According to GGA-PBEsol, antipolar orthorhombic (Pbca) HfO2 doped with 6.25 cat.% Sc, charge-compensated by oxygen vacancies on 1.56% of the O sites (Hf30Sc2O63 SQS supercell, one configuration, matched to the polar phase's (111) plane at -1% biaxial strain, own lowest-energy orientation) (remark: not checked against measurements) has an energy above the polar Pca2_1 film of -17.0 meV per formula unit.
According to r2SCAN+rVV10, tetragonal (P42/nmc) ZrO2 co-doped with 6.25 at.% La and 6.25 at.% Nb (cation basis) (Zr28La2Nb2O64 SQS supercell, one configuration, matched to the polar phase's (001) plane at -2% biaxial strain, own lowest-energy orientation) (remark: this method missed its lab check) has an energy above the polar Pca2_1 film of -13.3 meV per formula unit.
At the GGA-PBEsol level, Pca2₁ HfO2 with 12.5% Sc on cation sites, compensated by vacancies on 3.12% of O sites (Hf28Sc4O62 SQS supercell, one configuration, matched to the polar phase's (001) plane at +2% biaxial strain, own lowest-energy orientation) (remark: not checked against measurements) shows an energy above the polar Pca2_1 film of -11.1 meV per formula unit.
At the HSE06 on r2SCAN+rVV10 geometries level, Pbcn-phase HfO2 with Sn substituting 6.25% of the cations (Hf30Sn2O64 SQS supercell, one configuration, matched to the polar phase's (111) plane at +2% biaxial strain, own lowest-energy orientation) (remark: not checked against measurements) shows an energy above the polar Pca2_1 film of -10.4 meV per formula unit.
At the r²SCAN level, tetragonal (P42/nmc) HfO2 with N on 3.12% of the anion sites and compensating vacancies on 1.56% of the O sites (clamped to the polar phase's (111) plane at 0% biaxial strain, in its own lowest orientation, Hf32O61N2 cell) (remark: the same calculation in r2SCAN+rVV10 missed its lab check; the tetragonal cell is distorted, and is tetragonal only on average) shows an energy above the polar Pca2_1 film of 56.7 meV per formula unit.
At the r²SCAN level, monoclinic (P21/c) Hf0.5Zr0.5O2 with Ba on 3.12% of the cation sites and compensating vacancies on 1.56% of the O sites (clamped to the polar phase's (001) plane at +2% biaxial strain, in its own lowest orientation, one quasi-random Zr16Hf15BaO63 cell) (remark: not checked against measurements) shows an energy above the polar Pca2_1 film of -63.8 meV per formula unit.
At the DFT-LDA level, tetragonal (P42/nmc) Hf0.5Zr0.5O2 with Al on 6.25% of the cation sites and Ta on 6.25% of the cation sites (clamped to the polar phase's (001) plane at -2% biaxial strain, in its own lowest orientation, one quasi-random Hf14Zr14Al2Ta2O64 cell) (remark: the same calculation in r2SCAN+rVV10 missed its lab check; the tetragonal cell is distorted, and is tetragonal only on average) shows an energy above the polar Pca2_1 film of 12.7 meV per formula unit.
According to DFT-LDA, monoclinic (P21/c) ZrO2 with N on 3.12% of the anion sites and compensating vacancies on 1.56% of the O sites (clamped to the polar phase's (111) plane at +2% biaxial strain, in its own lowest orientation, Zr32O61N2 cell) (remark: not checked against measurements) has an energy above the polar Pca2_1 film of -12.7 meV per formula unit.
According to GGA-PBEsol, antipolar orthorhombic (Pbca) HfO2 doped with 12.5 cat.% La, charge-compensated by oxygen vacancies on 3.12% of the O sites (Hf28La4O62 SQS supercell, one configuration, matched to the polar phase's (001) plane at -2% biaxial strain, own lowest-energy orientation) (remark: not checked against measurements; the polar phase is strongly distorted) has an energy above the polar Pca2_1 film of -29.7 meV per formula unit.
According to r²SCAN, the P21/c monoclinic phase of ZrO2 with Sr dopants at 6.25% of cation sites and charge-neutralizing O vacancies at 3.12% of sites (Zr30Sr2O62 SQS supercell, one configuration, matched to the polar phase's (001) plane at +2% biaxial strain, own lowest-energy orientation) (remark: not checked against measurements; the monoclinic phase is strongly distorted) has an energy above the polar Pca2_1 film of -42.5 meV per formula unit.
At the HSE06 on r2SCAN+rVV10 geometries level, antipolar orthorhombic (Pbca) HfO2 with Y on 6.25% of the cation sites and compensating vacancies on 1.56% of the O sites (clamped to the polar phase's (001) plane at -2% biaxial strain, in its own lowest orientation, one quasi-random Hf30Y2O63 cell) (remark: not checked against measurements) shows an energy above the polar Pca2_1 film of -46.3 meV per formula unit.
At the HSE06 on r2SCAN+rVV10 geometries level, antipolar orthorhombic Pbca ZrO2 with a tin cation fraction of 6.25% (Zr30Sn2O64 SQS supercell, one configuration, matched to the polar phase's (111) plane at 0% biaxial strain, own lowest-energy orientation) (remark: not checked against measurements) shows an energy above the polar Pca2_1 film of -2.6 meV per formula unit.
According to GGA-PBEsol, Al/Ta co-doped orthorhombic Pbcn HfO2 with 6.25% Al and 6.25% Ta on the cation sites (Hf28Al2Ta2O64 SQS supercell, one configuration, matched to the polar phase's (001) plane at 0% biaxial strain, own lowest-energy orientation) (remark: not checked against measurements) has an energy above the polar Pca2_1 film of 52.5 meV per formula unit.
According to DFT-LDA, tetragonal (P42/nmc) Hf0.5Zr0.5O2 with Sr on 3.12% of the cation sites and compensating vacancies on 1.56% of the O sites (clamped to the polar phase's (111) plane at -2% biaxial strain, in its own lowest orientation, one quasi-random Zr16Hf15SrO63 cell) (remark: the same calculation in r2SCAN+rVV10 missed its lab check; the tetragonal cell is distorted, and is tetragonal only on average) has an energy above the polar Pca2_1 film of 2.6 meV per formula unit.
According to DFT-LDA, tetragonal (P42/nmc) HfO2 co-doped with 6.25 at.% Y and 6.25 at.% Ta (cation basis) (Hf28Y2Ta2O64 SQS supercell, one configuration, matched to the polar phase's (001) plane at -2% biaxial strain, own lowest-energy orientation) (remark: the same calculation in r2SCAN+rVV10 missed its lab check; the tetragonal cell is distorted, and is tetragonal only on average) has an energy above the polar Pca2_1 film of 39.1 meV per formula unit.
According to GGA-PBEsol, t-phase HfO2 (P42/nmc) with 6.25% La (cation-site basis) and 1.56% compensating O vacancies (O-site basis) (Hf30La2O63 SQS supercell, one configuration, matched to the polar phase's (111) plane at -3% biaxial strain, own lowest-energy orientation) (remark: the same calculation in r2SCAN+rVV10 missed its lab check; the tetragonal cell is distorted, and is tetragonal only on average) has an energy above the polar Pca2_1 film of -12.1 meV per formula unit.